compound	space group	system	theory	remark	result
rutile SnO2	-	Ga substitutional on Sn adjacent to a F substitutional on O	HSE06	shallow levels aren't counted	highest stable q 1 e; lowest stable charge state q_min 0 e
HgMo6S8 Chevrel phase(10-11) slab	-	outermost layer a half layer of Hg, subsurface S	r²SCAN	-	work function Φ 4.78 eV
AgCuGa2Se4	I-4	Se vacancy, in the growth that favours it most	r2SCAN with HSE06 band edges	-	ΔE_f(q = +2) with the Fermi energy at the VBM 1.17 eV; ΔE_f(q = +1) with the Fermi energy at the VBM 2.20 eV; ΔE_f(q = 0) with the Fermi energy at the VBM 1.55 eV; ΔE_f(q = -1) with the Fermi energy at the VBM 2.75 eV; ΔE_f(q = -2) with the Fermi energy at the VBM 4.30 eV
TaRuSb(100) slab	F-43m, #216	outermost layer a half layer of Ru, subsurface TaSb	r²SCAN	-	outward relaxation of surface Ru atoms relative to the slab center -0.33 Å
andalusite (Al2SiO5)	-	Si self-interstitial, under the most favorable growth conditions for the defect	r2SCAN with HSE06 band edges	-	E_form (E_F at midgap) 2.86 eV
BaPdAl	P4/nmm, #129	-	r2SCAN+rVV10	-	lattice strain on going from bulk to free-standing monolayer -0.9 %; interlayer d-spacing of the bulk 8.97 Å; closest interlayer contact distance 4.44 Å
Bi5O7(NO3)	P21/c, #14	missing Bi atom, Wyckoff position 4e at (0.3, 0.56, 0.41)	r2SCAN with HSE06 band edges	-	number of unpaired electrons per defect of charge +2 1; number of unpaired electrons per defect of charge +1 2; number of unpaired electrons per defect of charge 0 1; number of unpaired electrons per defect of charge -1 0.00; number of unpaired electrons per defect of charge -3 0.00
YZn3N3	P63/mmc, #194	Al substitutional on Zn, 2c position, (x, y, z) = (1/3, 2/3, 0.25)	r2SCAN with HSE06 band edges	-	(0/+1) CTL above the VBM 1.84 eV; donor ionization energy (0/+1) 0.01 eV
AlSe	R3m, #160	-	r2SCAN+rVV10	-	calculated 1L band gap 2.29 eV; calculated smallest direct gap of the isolated layer 2.99 eV
antimonselite (Sb2Se3)	-	As substitutional on Se, multiplicity 4, Wyckoff letter c, fractional position 0.37, 0.25, 0.55	r2SCAN+rVV10 with HSE06 band edges	-	full width at half maximum of the emission band at room temperature for electron capture at charge 0 0.31 eV
Ga4SnO7	Pmn21, #31	Sn self-interstitial, under the most favorable growth conditions for the defect	r2SCAN with HSE06 band edges	further charges may be stable	E_form (E_F at midgap) 1.45 eV
Sm3Ir(100) slab	Pnma, #62	outermost layer 2 Sm, subsurface Ir	r²SCAN	-	surface formation energy 1.08 J/m²
Na2ZnS2(110) slab	Ibam, #72	outermost layer Na, subsurface S, from the bulk band edges	HSE06	-	EA 0.81 eV
ZrTiN2(10-14) slab	R-3m, #166	outermost layer ZrTiN2, subsurface ZrTiN2	r²SCAN	-	surface formation energy 1.50 J/m²
AgCu2PS4(112) slab	I-42m, #121	outermost layer S, subsurface AgCu2P, from the bulk band edges	r²SCAN	-	ionization potential (IP) 5.83 eV
Pb2ZrTiO6(110) slab	I4mm, #107	outermost layer Pb2O2, subsurface ZrTiO4, from the bulk band edges	r²SCAN	-	ionization potential (IP) 5.05 eV
SrMg2As2	P-3m1, #164	missing Sr atom	HSE06	-	acceptor ionization energy (−1/0) 0.05 eV; (−1/0) CTL below the CBM 1.90 eV; (−2/−1) CTL above the VBM 0.20 eV; (−2/−1) CTL below the CBM 1.75 eV
post-perovskite CaPtO3(100) slab	-	outermost layer CaPtO3, subsurface CaPtO3, from the bulk band edges	r²SCAN	-	ionization potential (IP) 4.80 eV
Ti2MoC2(101) slab	C2/m, #12	outermost layer Ti2MoC2, subsurface Ti2MoC2	r²SCAN	-	half the trace of the surface stress tensor (tensile positive) 5.2 N/m
Ti6SiN4(001) slab	Cmcm, #63	outermost layer Ti, subsurface N	r²SCAN	-	work function Φ 3.43 eV
olivine Mn2GeS4(100) slab	-	outermost layer Mn, subsurface 2 S, from the bulk band edges	HSE06	-	EA 4.45 eV
UFe3B2(0001) slab	P6/mmm, #191	outermost layer UB2, subsurface 3 Fe and, on the other side, outermost layer 3 Fe, subsurface UB2	r²SCAN	-	avg. surface energy γ_s 2.82 J/m²; average of the principal surface stresses (mean of both faces, tension positive) 1.2 N/m
ferroelectric LiNbO3	R3c	Ru on Nb's site	HSE06	further charges may be stable	(+2/+3) CTL above the VBM 0.77 eV; (+2/+3) CTL below the CBM 4.35 eV; (+1/+2) CTL above the VBM 1.10 eV; (+1/+2) CTL below the CBM 4.02 eV; (0/+1) CTL above the VBM 1.42 eV; donor ionization energy (0/+1) 3.70 eV
GeO2	-	S migration by the vacancy mechanism, α-quartz, on O's site, paired with a vacancy of O, charge +2	HSE06	this method missed its lab check	E_m along [0 0 1] 2.91 eV
baddeleyite (ZrO2)	-	Ta interstitial	r2SCAN with HSE06 band edges	further charges may be stable	full width at half maximum of the emission band at room temperature for electron capture at charge +5 0.65 eV
BaSr2GaO4F	I4/mcm, #140	vanadium substitutional on Ga, under the most favorable growth conditions for the defect	r2SCAN with HSE06 band edges	further charges may be stable	ΔE_f(q = +2) with the Fermi energy at the VBM -5.85 eV; ΔE_f(q = +1) with the Fermi energy at the VBM -3.09 eV; ΔE_f(q = 0) with the Fermi energy at the VBM 0.67 eV; ΔE_f(q = -1) with the Fermi energy at the VBM 5.70 eV; ΔE_f(q = -2) with the Fermi energy at the VBM 11.77 eV; ΔE_f(q = -3) with the Fermi energy at the VBM 18.01 eV
PoO2	Fm-3m, #225	F substitutional on O	DD-RSH-CAM	further charges may be stable	(−1/+1) CTL above the VBM 2.71 eV; (−1/+1) CTL below the CBM 0.12 eV
MgVRhIr	P4mm	(001) surface, ending in Mg over Rh and, on the other side, ending in Ir over V	r²SCAN	-	avg. surface energy γ_s 1.92 J/m²; average of the principal surface stresses (mean of both faces, tension positive) 1.3 N/m
Cd3SiO5(100) slab	P4/nmm, #129	outermost layer a half layer of Cd, subsurface O	r²SCAN	-	outward relaxation of surface Cd atoms relative to the slab center -0.53 Å
Mn4B2S6O25	P-3	(0001) surface, ending in Mn over 3 O	r2SCAN+U	-	surface formation energy 0.49 J/m²
Ba3ZnON2(100) slab	P4/mmm, #123	outermost layer a half layer of Ba2O, subsurface BaZnN2	r²SCAN	The ionisation energy lies outside the usual range, so it may be wrong	outward relaxation of surface Ba atoms relative to the slab center -0.26 Å; outward relaxation of surface O atoms relative to the slab center -0.62 Å
La2Si2O7(110) slab	C2/m, #12	outermost layer 2 O, subsurface La	r²SCAN	-	position of filled surface states above the valence band edge 0.35 eV; surface LUMO depth below the bulk conduction band minimum 0.30 eV; half the trace of the surface stress tensor (tensile positive) 2.0 N/m